Computed values

At the rev-vdW-DF2 level, the reaction MoF6* → MoF5* + F* on Mo(110) precovered with 5.3 H per nm² (1.12 nm² cell) (remark: DFT didn't follow the whole path; the saddle is mainly another motion than the bond's breaking; further bonds break past the saddle) shows a stretched Mo-F bond length in the TS geometry (bond breaking) of 2.16 Å, an absolute value of the transition-state imaginary frequency, frozen slab of 43 1/cm, a net Bader charge of the adsorbate at the transition state of -1.71 e and a zero-point vibrational energy correction to the forward reaction barrier of -0.01 eV.
At the rev-vdW-DF2 level, the reaction Mo(NH2)F2* + H* → Mo(NH2)F* + HF* on Mo/N-terminated β-Mo2N(001) shows a stretched Mo-F bond length in the TS geometry (bond breaking) of 3.47 Å, a length of the forming F-H bond in the transition state of 1.15 Å, an absolute value of the transition-state imaginary frequency, frozen slab of 635 1/cm, a net Bader charge of the adsorbate at the transition state of -0.91 e and a zero-point vibrational energy correction to the forward reaction barrier of -0.07 eV.